{"compound": "AgCuCdGeSe4", "space_group": "I-4", "system": "interstitial Mn", "method": "the study of a defect (r²SCAN, against HSE06's band edges)", "formation energy of the interstitial with the Fermi level at midgap, referenced to the pure element [eV]": -0.18}